First-principles data

amorphous WO3 with 4.1 OH per nm² (a model of tungsten's native oxide) versus methylated amorphous SiO2 (a model of SiOCH), with 2.8 Si-CH3 and 1.4 OH per nm², initial uptake of bis(ethylcyclopentadienyl)ruthenium with no inhibitor, precursor pressure at the surface 10 Pa; transition-state theory on r2SCAN+rVV10 (no better than guessing on published processes) (remark: this method missed its lab check on sticking probabilities; first steps on ideal surfaces, not a film's selectivity; one patch of a glass that a learned potential made; the limits are for a further step that takes 1 s or no time; the slab may have a lower form; this approach missed its lab check on selectivity; uptake on SiOCH may be too high; uptake on oxidised W may be too low); lower bound on log₁₀(r_W,ox/r_SiOCH) for oxidized W at 150 °C 8.9; upper limit of the common logarithm of the ratio of the uptake rate on oxidized tungsten to that on SiOCH at 150 °C 12.9